{"compound": "SrTiO3", "space_group": "R-3c, no. 167", "system": "Nb at the Ti position, in the growth that favours it most", "method": "r2SCAN with HSE06 band edges", "remark": "further charges may be stable; By its imaginary polar vibration the perfect crystal would distort at 0 K, and these numbers are for the undistorted form", "energy of formation for net charge +1 with the electron chemical potential at the VBM [eV]": -3.27, "energy of formation for net charge 0 with the electron chemical potential at the VBM [eV]": 0.13}
{"compound": "La3YO6", "space_group": "R-3, no. 148", "system": "vanadium at the Y position, site 3a at 0 0 0, in the growth that favours it most", "method": "r2SCAN with HSE06 band edges", "energy of formation for net charge +2 with the electron chemical potential at the VBM [eV]": -4.65, "energy of formation for net charge +1 with the electron chemical potential at the VBM [eV]": -2.31, "energy of formation for net charge 0 with the electron chemical potential at the VBM [eV]": 0.82, "energy of formation for net charge -1 with the electron chemical potential at the VBM [eV]": 4.96}
{"compound": "Li5TaO5", "space_group": "C2/m", "system": "interstitial O, in the growth that favours it most", "method": "r2SCAN with HSE06 band edges", "energy of formation for net charge +2 with the electron chemical potential at the VBM [eV]": 0.24}
{"compound": "foordite (SnNb2O6)", "system": "Nb on the Sn site, in the growth that favours it most", "method": "r2SCAN with HSE06 band edges", "remark": "further charges may be stable", "energy of formation for net charge +3 with the electron chemical potential at the VBM [eV]": -2.18, "energy of formation for net charge +2 with the electron chemical potential at the VBM [eV]": -0.83, "energy of formation for net charge +1 with the electron chemical potential at the VBM [eV]": 0.93}
{"compound": "Ti3O3N2", "space_group": "Cmcm, no. 63", "system": "Cl at the O position, site 8f at 0 0.04 0.12, in equilibrium with the phases into which the crystal would decompose", "method": "r2SCAN with HSE06 band edges", "remark": "further charges may be stable", "energy of formation for net charge +1 with the electron chemical potential at the VBM [eV]": -0.26}
{"compound": "monoclinic RbTaO3", "space_group": "C2/m, no. 12", "system": "Mo at the Ta position, site 4i at 0.26 0 0.7, in the growth that favours it most", "method": "r2SCAN with HSE06 band edges", "energy of formation for net charge 0 with the electron chemical potential at the VBM [eV]": 0.71}
{"compound": "ordered Mg0.125Cd0.875Te", "space_group": "F-43m, no. 216", "system": "Dy at the Cd position, site 4b at 0.5 0.5 0.5, in the growth that favours it most", "method": "r2SCAN+rVV10 with HSE06 band edges", "remark": "further charges may be stable", "energy of formation for net charge -1 with the electron chemical potential at the VBM [eV]": 4.08}
{"compound": "antiferroelectric PbZrO3", "system": "interstitial Pb, in the growth that favours it most", "method": "r2SCAN with HSE06 band edges", "energy of formation for net charge +2 with the electron chemical potential at the VBM [eV]": 0.16}
{"compound": "Sr4AlNbO8", "space_group": "P21/c, no. 14", "system": "W at the Nb position, in the growth that favours it most", "method": "r2SCAN with HSE06 band edges", "energy of formation for net charge +1 with the electron chemical potential at the VBM [eV]": -3.29, "energy of formation for net charge 0 with the electron chemical potential at the VBM [eV]": 0.49, "energy of formation for net charge -1 with the electron chemical potential at the VBM [eV]": 4.71}
{"compound": "titanite-type CaGe2O5", "space_group": "C2/c, no. 15", "system": "interstitial Ca, in the growth that favours it most", "method": "r2SCAN with HSE06 band edges", "remark": "further charges may be stable", "energy of formation for net charge +2 with the electron chemical potential at the VBM [eV]": -1.29}
{"compound": "ZnInGaO4", "space_group": "Cmcm, no. 63", "system": "Ga on the In site, in the growth that favours it most", "method": "r2SCAN with HSE06 band edges", "energy of formation for net charge 0 with the electron chemical potential at the VBM [eV]": 0.64}
{"compound": "ZrO2", "space_group": "Pca21, no. 29", "system": "Ta at the Zr position, in the growth that favours it most", "method": "r2SCAN with HSE06 band edges", "energy of formation for net charge 0 with the electron chemical potential at the VBM [eV]": 0.82}
{"compound": "In(SeO3)(OH)", "space_group": "P-1", "system": "Mg on In's site, site 2i at 0.31 0.69 0.49, in the growth that favours it most", "method": "r2SCAN with HSE06 band edges", "remark": "further charges may be stable", "energy of formation for net charge 0 with the electron chemical potential at the VBM [eV]": 1.34}
{"compound": "Ruddlesden-Popper Sr2TiO4", "space_group": "I4/mmm, no. 139", "system": "Cl at the O position, site 4e at 0 0 0.16, in the growth that favours it most", "method": "r2SCAN with HSE06 band edges", "remark": "further charges may be stable", "energy of formation for net charge 0 with the electron chemical potential at the VBM [eV]": 0.96}
{"compound": "BaZn2O3", "space_group": "Immm, no. 71", "system": "K at the Ba position, in the growth that favours it most", "method": "r2SCAN with HSE06 band edges", "remark": "further charges may be stable", "energy of formation for net charge +1 with the electron chemical potential at the VBM [eV]": 1.87, "energy of formation for net charge 0 with the electron chemical potential at the VBM [eV]": 1.01}
{"compound": "Sc2CF2", "space_group": "P-3m1, no. 164", "system": "interstitial Sc, in the growth that favours it most", "method": "r2SCAN+rVV10 with HSE06 band edges", "remark": "further charges may be stable", "energy of formation for net charge +2 with the electron chemical potential at the VBM [eV]": -0.25, "energy of formation for net charge +1 with the electron chemical potential at the VBM [eV]": 1.27}